Crystal & Space group & Case & Theory & Result \\
\hline
VO$_{2}$(R) & - & - & r²SCAN-L & density of states within about 0.4 eV of the Fermi energy 0.515 states/eV per atom; electron spin polarization in an energy window around E$_{F}$ 96.78 %; largest on-site spin moment 1.079 Bohr magnetons \\
La5Ge2Te & Fmmm & neutral Te interstitial, 32-atom cell & r2SCAN meta-GGA & density of states within about 0.4 eV of the Fermi energy 0.820 states/eV per atom \\
Sr3Ag8In3 & C2/m & neutral In-on-Ag antisite (6-fold site), 28-atom cell & HISS & density of states within about 0.4 eV of the Fermi energy 0.372 states/eV per atom \\
Ge2Si3C5 & Imm2 & neutral Si vacancy (site 1 of 3), 50-atom cell & r2SCAN meta-GGA & density of states within about 0.4 eV of the Fermi energy 0.150 states/eV per atom \\
HfZr2MoC4 & R3m & Ta substituting for Mo, 1 in 4 & r2SCAN meta-GGA & density of states within about 0.4 eV of the Fermi energy 0.229 states/eV per atom \\
Mo$_{3}$Si$_{4}$C$_{7}$ & R3m, no. 160 & - & DFT (PBEsol) & density of states within about 0.4 eV of the Fermi energy 0.357 states/eV per atom \\
La$_{5}$Sb$_{3}$Br & P6$_{3}$/mcm, no. 193 & neutral Br on the Sb site ($\mathrm{Br_{Sb}}$), 36-atom cell & BEEF-vdW & density of states within about 0.4 eV of the Fermi energy 0.898 states/eV per atom \\
Sc$_{4}$CNO$_{2}$ & I4/mmm, no. 139 & - & MS2 & density of states within about 0.4 eV of the Fermi energy 0.193 states/eV per atom \\
hexagonal ZrO & P-62m & - & r²SCAN+rVV10 & density of states within about 0.4 eV of the Fermi energy 0.050 states/eV per atom \\
SrMg2Pd & Cmcm & Ca substituting for Sr, 1 in 8 & r2SCAN meta-GGA & density of states within about 0.4 eV of the Fermi energy 0.522 states/eV per atom \\
La$_{5}$Ge$_{2}$Sb & Fmmm, no. 69 & - & HSE06 hybrid DFT & density of states within about 0.4 eV of the Fermi energy 0.978 states/eV per atom \\
α-MoB2 & P6/mmm & - & WC & density of states within about 0.4 eV of the Fermi energy 0.489 states/eV per atom \\